First-principles data

DFT (r2SCAN) predicts that ScNb3In2C2 [P3m1] has an elastic stiffness constant C11 of 288 GPa, an elastic stiffness constant C12 of 74.4 GPa, an elastic stiffness constant C13 of 83.0 GPa, an elastic stiffness constant C33 of 269 GPa, an elastic stiffness constant C44 of 95.4 GPa and an elastic stiffness constant C14 of 1.6 GPa.

DFT (r2SCAN) predicts that CoIrCuGe [F-43m] has a density of electronic states at εF of 0.27 per eV per atom.

DFT (r2SCAN) predicts that Zr5Al4 [P6_3/mcm] has a CIE L* of 77, an a* of 1, a CIELAB b* of 5 and a C* of 5.

r2SCAN+rVV10 gives Sr2BiTe [Cmcm] a hyperbolic spectral bandwidth Δ(ħω) of 0.74 eV and an average imaginary part of the interband relative permittivity (800–2500 nm) of 1.7.